Simulation summary

solid C15H30N3S6Sb (SMILES CCN(CC)C(=S)[S][Sb]([S]C(=S)N(CC)CC)[S]C(=S)N(CC)CC), molecular solid with P21/c symmetry, 4-formula-unit primitive cell, idealized ordered version of a disordered crystal
functional: r2SCAN-D4//rev-vdW-DF2
remark: the same calculation in rev-vdW-DF2 missed its lab check on differences between like compounds
solid-to-gas enthalpy change at 298 K: 174.6 kJ mol⁻¹

sublimation 1/2 Li2(hmds)2(C4H10O)2(s) → LiC10H28NOSi2(g) (C4H10O has SMILES CCOCC), crystalline molecular solid, P-4n2 symmetry, primitive-cell Z = 2
functional: r2SCAN-D4//rev-vdW-DF2
remark: the same calculation in rev-vdW-DF2 missed its lab check on differences between like compounds
solid-to-gas enthalpy change at 298 K: 143.1 kJ mol⁻¹